DFT results

titanium iridium silicide (TiIrSi) (No. 62) | RPBE | E_ads(O) from RPBE -1.814 eV | ΔE_OOH* (RPBE) 2.46 eV
SrBa15O4F24 (No. 8), (22-1) face | DFT (r2SCAN) | surface energy per unit area 0.45 J/m^2
scandium titanium arsenide (ScTiAs) (No. 129) | DFT-PBEsol | calculated density 5.36 g/cm3 | E_hull (compound itself excluded from the hull) -72 meV per atom | density of states at the Fermi energy 1.02 per eV per atom
SmAuPb intermetallic (No. 194), (10-12) face | DFT (r2SCAN) | surface energy per unit area 0.58 J/m^2